Calculated properties

A substitutional indium impurity at the cadmium site (InCd) (site 2 of 2) in ordered Cd0.6Hg0.4Se (Cm, #8) (1 out of 9) was studied in r²SCAN, where its ΔE_sub equals 0.47 eV.
A substitutional iron impurity at the germanium site (FeGe) in Sr3Ga3Ge2TaO14 (P321, #150) (1 out of 4) was studied in HSE06, where its ΔE_sub equals 2.34 eV.
Within r2SCAN-L, a substitutional bismuth impurity at the tin site (BiSn) (site 1 of 3) in Sn3Sb4 (C2/m, #12) (1 out of 18) (remark: doubtful: it includes the strain energy of another functional's geometry) is found to have a ΔE_sub of 0.23 eV.
A substitutional niobium impurity at the tungsten site (NbW) (next to 5 S and 1 Te) in a sheet of ordered WS1.5Te0.5 (1 out of 12) was studied in PET-OMat-S (machine-learned potential), where its ΔE_sub equals -1.11 eV.
Within r2SCAN+D3(BJ), a substitutional phosphorus impurity at the tellurium site (PTe) (site 1 of 2) in SnPtS3Te (Cm, #8) (1 out of 4) is found to have a ΔE_sub of 0.78 eV.
A substitutional antimony impurity at the tellurium site (SbTe) (next to 1 Cd and 3 Zn) in ordered Mg0.25Cd0.5Zn0.25Te (R3m, #160) (1 out of 16) was studied in vdW-DF2, where its ΔE_sub equals 1.30 eV.
Within BEEF-vdW, a substitutional phosphorus impurity at the arsenic site (PAs) (8-fold site) in ordered SrAg2Sb0.5As1.5 (C222, #21) (1 out of 9) (remark: doubtful: it includes the strain energy of another functional's geometry) is found to have a ΔE_sub of 0.40 eV.
Within r2SCAN+rVV10, a substitutional iridium impurity at the cobalt site (IrCo) in TaNbCo (Fmmm, #69) (1 out of 12) is found to have a ΔE_sub of -0.86 eV.
Within r²SCAN, a substitutional bismuth impurity at the antimony site (BiSb) in RbKNaSb (F-43m, #216) (1 out of 8) is found to have a ΔE_sub of 0.20 eV.
A substitutional fluorine impurity at the sulfur site (FS) in NiAs-type titanium monosulfide (1 out of 18) was studied in r²SCAN, where its ΔE_sub equals -0.11 eV.
Within r2SCAN+rVV10, a substitutional magnesium impurity at the titanium site (MgTi) in ZrTiMoCu (F-43m, #216) (1 out of 8) (remark: doubtful) is found to have a ΔE_sub of 1.03 eV.
Within PBEsol, Ce substituting for Ta in B-Ta2O5 (C2/c) (1 in 12) is found to have a ΔE_sub of 1.91 eV.
A substitutional lithium impurity at the rhodium site (LiRh) in Ti2Rh (I4/mmm, #139) (1 out of 9) was studied in r²SCAN, where its ΔE_sub equals 2.41 eV.
A bismuth substitutional (Bi_V) in body-centered cubic vanadium (1 out of 32) was studied in r²SCAN, where its ΔE_sub equals 0.46 eV.
Within r²SCAN, a substitutional palladium impurity at the copper site (PdCu) (6-fold site) in CuFeSb (R-3m, #166) (1 out of 8) (remark: doubtful: it includes the strain energy of another functional's geometry) is found to have a ΔE_sub of -0.05 eV.
A substitutional cadmium impurity at the indium site (CdIn) (site 3 of 5) in In5GaP2Sb4 (P1, #1) (1 out of 10) was studied in LDA (remark: doubtful: it includes the strain energy of another functional's geometry), where its ΔE_sub equals 0.55 eV.
Within PET-OMat-S (machine-learned potential), a sulfur substitutional (SC) in 3R graphite (carbon) (1 out of 50) (remark: doubtful: it includes the strain energy of another functional's geometry) is found to have a ΔE_sub of 3.56 eV.
Within r²SCAN, a substitutional germanium impurity at the silicon site (GeSi) in LaRh6Si3Sb (P-6m2, #187) (1 out of 9) is found to have a ΔE_sub of 0.45 eV.
Within SOGGA11, Al substituting for As (site 2 of 2) in Ca8As5S (I-4) (1 in 10) is found to have a ΔE_sub of 1.68 eV.
Within LDA, a substitutional barium impurity at the potassium site (BaK) in KYRuH6 (F-43m, #216) (1 out of 8) (remark: doubtful: it includes the strain energy of another functional's geometry) is found to have a ΔE_sub of -0.24 eV.
Co substituting for Pd in TiPdTe4 (P-3m1) (1 in 4) was studied in HSE06 (remark: doubtful: it includes the strain energy of another functional's geometry), where its ΔE_sub equals 0.21 eV.
Within r2SCAN+SOC, Ge substituting for Sb in Zr5RuSb3 (P63/mcm) (1 in 12) (remark: doubtful: it includes the strain energy of another functional's geometry) is found to have a ΔE_sub of -0.10 eV.
Within PET-OMat-S (machine-learned potential), a substitutional nickel impurity at the rhodium site (NiRh) in Mg4IrRhSn2 (P-6m2, #187) (1 out of 4) is found to have a ΔE_sub of 0.82 eV.
Within r²SCAN, Lu substituting for Ta (6-fold site) in TaN (P-62m) (1 in 18) is found to have a ΔE_sub of -0.78 eV.
Within HSE06, a substitutional gallium impurity at the tin site (GaSn) in ZrPt6Sn (P4/mmm, #123) (1 out of 4) is found to have a ΔE_sub of -0.27 eV.
Within PBEsol, a substitutional vanadium impurity at the niobium site in ordered KTa0.5Nb0.5O3 (I4mm, #107) (1 out of 4) is found to have a ΔE_sub of 1.96 eV.
A substitutional indium impurity at the magnesium site (InMg) in chalcopyrite MgSnSb2 (1 out of 10) was studied in optB86b-vdW (remark: doubtful: it includes the strain energy of another functional's geometry), where its ΔE_sub equals 0.62 eV.
A substitutional zinc impurity at the indium site (ZnIn) (6-fold site) in Ni3AgIn2 (P-6m2, #187) (1 out of 12) was studied in PET-OMat-S (machine-learned potential), where its ΔE_sub equals 0.30 eV.
A substitutional chromium impurity at the iron site (CrFe) in FePd3 (P6_3/mmc, #194) (1 out of 6) was studied in HSE06 (remark: doubtful: it includes the strain energy of another functional's geometry), where its ΔE_sub equals 0.78 eV.
Within PET-OMAD-S (machine-learned potential), a substitutional silicon impurity at the gallium site (SiGa) in LaAuGa2 (R-3m, #166) (1 out of 16) is found to have a ΔE_sub of -0.10 eV.
Within PBEsol, Ge substituting for Al in FeAl2B2 (P4/mbm) (1 in 16) is found to have a ΔE_sub of 1.76 eV.
Within HSE06+D3(BJ), a substitutional bismuth impurity at the tin site (BiSn) in Sr2SnI6 (R-3m, #166) (1 out of 4) is found to have a ΔE_sub of 1.48 eV.